Simulation summary

| Formula | Symmetry | Theory | Result |
|---|---|---|---|
| Pd3Ag4Au4 | Immm | r2SCAN meta-GGA | occupation n_4d per Pd atom 9.5; Pd 4d-band center vs. E_F (occupied states) -2.06 eV; occupation n_4d per Ag atom 9.9; Ag 4d-band center vs. E_F (occupied states) -4.55 eV; occupation n_5d per Au atom 9.8; Au 5d-band center vs. E_F (occupied states) -4.20 eV |
| C15H11Cl2NO4 | P-1 | r²SCAN+rVV10 | occupation n_2p per C atom 2.7; carbon 2p band centre (filled states only, valence band top at zero) -4.95 eV; occupation n_1s per H atom 0.6; hydrogen 1s band centre (filled states only, valence band top at zero) -5.74 eV; occupation n_2p per O atom 4.5; oxygen 2p band centre (filled states only, valence band top at zero) -3.77 eV |
| Y2Mg2In | R-3m | r2SCAN meta-GGA | occupation n_4d per Y atom 2.2; Y 4d-band center vs. E_F (occupied states) -1.18 eV; occupation n_5s per In atom 1.3; In 5s-band center vs. E_F (occupied states) -5.50 eV; occupation n_5p per In atom 2.9; In 5p-band center vs. E_F (occupied states) -1.72 eV |
| La2IrAuC | P4/mmm | r2SCAN meta-GGA | occupation n_5d per Au atom 9.6; Au 5d-band center vs. E_F (occupied states) -4.77 eV; occupation n_2p per C atom 3.2; C 2p-band center vs. E_F (occupied states) -3.71 eV |
| La2HfO5 | C2/c | r2SCAN meta-GGA | occupation n_2p per O atom 4.8; oxygen 2p band centre (filled states only, valence band top at zero) -1.62 eV |
| C2H4LiN5O6 | C2/c | r²SCAN+rVV10 | occupation n_2p per C atom 2.1; carbon 2p band centre (filled states only, valence band top at zero) -4.79 eV; occupation n_2p per O atom 4.6; oxygen 2p band centre (filled states only, valence band top at zero) -2.68 eV; occupation n_2p per N atom 2.9; nitrogen 2p band centre (filled states only, valence band top at zero) -4.43 eV |
| WPt6Cu5 | Cmmm | r2SCAN meta-GGA | occupation n_5d per W atom 4.8; W 5d-band center vs. E_F (occupied states) -4.31 eV; occupation n_5d per Pt atom 9.0; Pt 5d-band center vs. E_F (occupied states) -3.73 eV; occupation n_3d per Cu atom 9.7; Cu 3d-band center vs. E_F (occupied states) -2.65 eV |
| PbGeS3 | P2_1/c | r²SCAN+rVV10 | occupation n_3p per S atom 4.6; sulfur 3p band centre (filled states only, valence band top at zero) -2.30 eV |
| Ac3SiSe2 | Immm | r²SCAN+rVV10 | occupation n_6d per Ac atom 2.0; occupation n_5f per Ac atom 0.3; Ac 5f-band center vs. E_F (occupied states) -3.02 eV; occupation n_3p per Si atom 3.1; Si 3p-band center vs. E_F (occupied states) -1.51 eV; occupation n_4p per Se atom 4.5 |
| C16H16N4O | P-1 | r²SCAN+rVV10 | occupation n_2p per N atom 3.4; nitrogen 2p band centre (filled states only, valence band top at zero) -5.45 eV |
| Ba2Rh3PdSn4 | P-4m2 | r2SCAN meta-GGA | occupation n_5p per Ba atom 6.0; Ba 5p-band center vs. E_F (occupied states) -13.34 eV; occupation n_4d per Rh atom 8.6; Rh 4d-band center vs. E_F (occupied states) -2.10 eV; occupation n_4d per Pd atom 9.4; Pd 4d-band center vs. E_F (occupied states) -3.24 eV |
| HfB12 | Fm-3m | r2SCAN meta-GGA | occupation n_5d per Hf atom 2.6; Hf 5d-band center vs. E_F (occupied states) -4.61 eV; occupation n_2p per B atom 2.4; B 2p-band center vs. E_F (occupied states) -5.91 eV |
| La3Ga2CrO9 | P-3m1 | r²SCAN+U | occupation n_5d per La atom 1.1; lanthanum 5d band centre (filled states only, valence band top at zero) -3.62 eV; occupation n_4f per La atom 0.2; lanthanum 4f band centre (filled states only, valence band top at zero) -2.67 eV; occupation n_4s per Ga atom 0.4; gallium 4s band centre (filled states only, valence band top at zero) -7.28 eV |
| HfTiFe2Co2Al2 | P-4m2 | r2SCAN meta-GGA | occupation n_5d per Hf atom 3.3; hafnium 5d band centre (filled states only, valence band top at zero) -2.80 eV; occupation n_3d per Ti atom 2.9; titanium 3d band centre (filled states only, valence band top at zero) -2.18 eV; occupation n_3d per Fe atom 7.1; iron 3d band centre (filled states only, valence band top at zero) -1.42 eV |
| CaScAgSn | F-43m | r2SCAN meta-GGA | occupation n_3d per Sc atom 1.8; Sc 3d-band center vs. E_F (occupied states) -1.90 eV; occupation n_4d per Ag atom 9.8; Ag 4d-band center vs. E_F (occupied states) -5.31 eV; occupation n_5s per Sn atom 1.6; Sn 5s-band center vs. E_F (occupied states) -7.88 eV |
| CaCu5In7 | Imm2 | r2SCAN meta-GGA | occupation n_3d per Cu atom 9.8; Cu 3d-band center vs. E_F (occupied states) -3.37 eV; occupation n_5s per In atom 1.2; In 5s-band center vs. E_F (occupied states) -5.88 eV; occupation n_5p per In atom 2.4; In 5p-band center vs. E_F (occupied states) -3.67 eV |
| LaNiGe | I41md | r2SCAN meta-GGA | occupation n_5d per La atom 2.1; La 5d-band center vs. E_F (occupied states) -2.37 eV; occupation n_4f per La atom 0.2; La 4f-band center vs. E_F (occupied states) -1.49 eV; occupation n_3d per Ni atom 8.9; Ni 3d-band center vs. E_F (occupied states) -1.77 eV |
| La6FeCu2 | P2_1/c | r2SCAN meta-GGA | occupation n_3d per Cu atom 9.7; Cu 3d-band center vs. E_F (occupied states) -3.24 eV |
| C6H16Cl2N12O | Cmc2_1 | r²SCAN+rVV10 | occupation n_2p per N atom 4.0; nitrogen 2p band centre (filled states only, valence band top at zero) -4.69 eV; occupation n_3p per Cl atom 5.7; chlorine 3p band centre (filled states only, valence band top at zero) -0.61 eV |
| ilmenite-type ZnTiO3 | - | r2SCAN meta-GGA | occupation n_3d per Zn atom 9.9; zinc 3d band centre (filled states only, valence band top at zero) -4.16 eV; occupation n_3d per Ti atom 2.0; titanium 3d band centre (filled states only, valence band top at zero) -3.00 eV; occupation n_2p per O atom 5.0; oxygen 2p band centre (filled states only, valence band top at zero) -2.43 eV |
| Ba2EuCmO6 | Fm-3m | r2SCAN meta-GGA | Cm 6d orbital occupancy per atom 1.5; ε_6d − E_VBM (Cm, occupied states) -3.40 eV; Cm 5f orbital occupancy per atom 6.8; ε_5f − E_VBM (Cm, occupied states) -2.07 eV; occupation n_2p per O atom 4.8; oxygen 2p band centre (filled states only, valence band top at zero) -2.54 eV |
| Ge(NH2)2F2 | C2/m | r²SCAN+rVV10 | occupation n_4s per Ge atom 0.7; germanium 4s band centre (filled states only, valence band top at zero) -8.25 eV; occupation n_4p per Ge atom 1.1; germanium 4p band centre (filled states only, valence band top at zero) -4.71 eV; occupation n_2p per N atom 4.3; nitrogen 2p band centre (filled states only, valence band top at zero) -4.33 eV |
| Na5Ti2S6 | C2/c | r2SCAN meta-GGA | occupation n_3d per Ti atom 2.7; titanium 3d band centre (filled states only, valence band top at zero) -2.79 eV; occupation n_3p per S atom 5.0; sulfur 3p band centre (filled states only, valence band top at zero) -2.78 eV |
| Ac2RhBr | R-3m | r²SCAN+rVV10 | occupation n_6d per Ac atom 1.9; Ac 6d-band center vs. E_F (occupied states) -2.40 eV; occupation n_5f per Ac atom 0.3; Ac 5f-band center vs. E_F (occupied states) -2.74 eV; occupation n_4d per Rh atom 8.3; Rh 4d-band center vs. E_F (occupied states) -2.68 eV |
| Mg8PdZn2 | C2/m | r2SCAN meta-GGA | occupation n_4d per Pd atom 9.7; Pd 4d-band center vs. E_F (occupied states) -3.34 eV; occupation n_3d per Zn atom 10; Zn 3d-band center vs. E_F (occupied states) -7.55 eV |
| tetradymite (Bi14Te13S8) | - | r²SCAN+rVV10 | occupation n_6s per Bi atom 2.0; bismuth 6s band centre (filled states only, valence band top at zero) -10.58 eV; occupation n_6p per Bi atom 2.5; occupation n_5s per Te atom 1.9; tellurium 5s band centre (filled states only, valence band top at zero) -10.63 eV; occupation n_5p per Te atom 4.3 |
| BaCrF5 | C2/c | r²SCAN+U | occupation n_5p per Ba atom 5.9; barium 5p band centre (filled states only, valence band top at zero) -10.41 eV; occupation n_3d per Cr atom 3.8; chromium 3d band centre (filled states only, valence band top at zero) -2.15 eV; occupation n_2p per F atom 5.7; fluorine 2p band centre (filled states only, valence band top at zero) -3.46 eV |
| Bi2ZnMnO6 | P4mm | r²SCAN+U | occupation n_6s per Bi atom 1.8; bismuth 6s band centre (filled states only, valence band top at zero) -8.85 eV; occupation n_6p per Bi atom 1.3; bismuth 6p band centre (filled states only, valence band top at zero) -3.79 eV; occupation n_3d per Zn atom 9.9; zinc 3d band centre (filled states only, valence band top at zero) -4.55 eV |
| La3RhAuO | P2_1/m | r2SCAN meta-GGA | occupation n_5d per Au atom 9.6; Au 5d-band center vs. E_F (occupied states) -4.82 eV; occupation n_2p per O atom 4.7; O 2p-band center vs. E_F (occupied states) -4.89 eV |
| CaSb4Te7 | P-3m1 | r²SCAN+rVV10 | occupation n_5s per Sb atom 1.9; antimony 5s band centre (filled states only, valence band top at zero) -9.06 eV; occupation n_5p per Sb atom 2.7; occupation n_5s per Te atom 1.9; tellurium 5s band centre (filled states only, valence band top at zero) -11.24 eV; occupation n_5p per Te atom 4.4 |
| V12AlSb3 | Pmmm | r2SCAN meta-GGA | occupation n_3d per V atom 4.1; V 3d-band center vs. E_F (occupied states) -1.38 eV; occupation n_3p per Al atom 2.6; Al 3p-band center vs. E_F (occupied states) -2.43 eV; occupation n_5s per Sb atom 1.4; Sb 5s-band center vs. E_F (occupied states) -10.88 eV |
| Na3Fe2PdO6 | C2/m | r²SCAN+U | occupation n_3d per Fe atom 5.7; iron 3d band centre (filled states only, valence band top at zero) -6.36 eV; occupation n_4d per Pd atom 8.2; palladium 4d band centre (filled states only, valence band top at zero) -3.28 eV; occupation n_2p per O atom 5.2; oxygen 2p band centre (filled states only, valence band top at zero) -3.33 eV |